{"formula": "SmCu2Sn2(1 0 0)", "sg": "P4/nmm", "case": "outermost layer SmCu2Sn2, subsurface SmCu2Sn2", "xc": "r²SCAN", "change in distance of the outermost Sm atoms from the slab midplane on relaxation [Å]": -0.28, "change in distance of the outermost Cu atoms from the slab midplane on relaxation [Å]": -0.11, "change in distance of the outermost Sn atoms from the slab midplane on relaxation [Å]": 0.24}
{"formula": "MgSnF4(1 1 1)", "sg": "P-1", "case": "outermost layer SnF, subsurface F", "xc": "r²SCAN", "change in distance of the outermost Sn atoms from the slab midplane on relaxation [Å]": -0.19, "change in distance of the outermost F atoms from the slab midplane on relaxation [Å]": -0.12}
{"formula": "MgB7(0 1 1)", "sg": "Imma", "case": "outermost layer 2 B, subsurface MgB2", "xc": "r²SCAN", "change in distance of the outermost B atoms from the slab midplane on relaxation [Å]": -0.07}
{"formula": "PtIn(5 1 -1)", "sg": "C2/m", "case": "outermost layer PtIn2, subsurface Pt", "xc": "r²SCAN", "change in distance of the outermost Pt atoms from the slab midplane on relaxation [Å]": -0.20, "change in distance of the outermost In atoms from the slab midplane on relaxation [Å]": 0.05}
{"formula": "Pr5Tl3", "sg": "I4/mcm", "case": "(100) surface, ending in Pr over Tl", "xc": "r²SCAN", "change in distance of the outermost Pr atoms from the slab midplane on relaxation [Å]": -0.28}
{"formula": "Sr14Al8Ge3(0001)", "sg": "R-3", "case": "outermost layer half a plane of Sr, subsurface Al", "xc": "r²SCAN", "change in distance of the outermost Sr atoms from the slab midplane on relaxation [Å]": -0.21}
{"formula": "SmCuS2", "sg": "P21/c", "case": "(001) surface, ending in half a plane of S over Cu", "xc": "r²SCAN", "change in distance of the outermost S atoms from the slab midplane on relaxation [Å]": -0.05}
{"formula": "antiperovskite Fe3SnC(1 1 1)", "case": "outermost layer half a plane of C, subsurface Fe3Sn", "xc": "r²SCAN", "change in distance of the outermost C atoms from the slab midplane on relaxation [Å]": -0.16}
{"formula": "Rb2AgCl3(1 0 0)", "sg": "Pnma", "case": "outermost layer Rb, subsurface Cl", "xc": "r²SCAN+rVV10", "change in distance of the outermost Rb atoms from the slab midplane on relaxation [Å]": -0.27}
{"formula": "SrCaGa2N2(1 1 0)", "sg": "P4mm", "case": "outermost layer SrCaGa2N2, subsurface SrCaGa2N2", "xc": "r²SCAN", "change in distance of the outermost Sr atoms from the slab midplane on relaxation [Å]": 0.15, "change in distance of the outermost Ca atoms from the slab midplane on relaxation [Å]": -0.20}
{"formula": "In2Te(0 2 1)", "sg": "Cmcm", "case": "outermost layer In, subsurface In and Te", "xc": "r²SCAN+rVV10", "change in distance of the outermost In atoms from the slab midplane on relaxation [Å]": 0.04}
{"formula": "Sr2YInS5(0 1 0)", "sg": "Cmc21", "case": "outermost layer S, subsurface In", "xc": "r²SCAN", "change in distance of the outermost S atoms from the slab midplane on relaxation [Å]": -0.07}
{"formula": "Ti3Si(1 1 0)", "sg": "P42/n", "case": "outermost layer 2 Ti, subsurface Si", "xc": "r²SCAN", "change in distance of the outermost Ti atoms from the slab midplane on relaxation [Å]": -0.27}
{"formula": "B2 ErAu(1 0 0)", "case": "outermost layer half a plane of Au, subsurface Er", "xc": "r²SCAN", "change in distance of the outermost Au atoms from the slab midplane on relaxation [Å]": -0.28}
{"formula": "La2FeCoSi2(0 0 1)", "sg": "P-4m2", "case": "outermost layer La, subsurface Si", "xc": "r²SCAN", "change in distance of the outermost La atoms from the slab midplane on relaxation [Å]": -0.01}
{"formula": "SrVHTeO6(1 0 -1)", "sg": "P21/c", "case": "outermost layer O, subsurface O (out of VO), Sr (out of SrO), O (out of SrO), Te, V (out of VO), HO and O", "xc": "r²SCAN", "change in distance of the outermost O atoms from the slab midplane on relaxation [Å]": 0.03}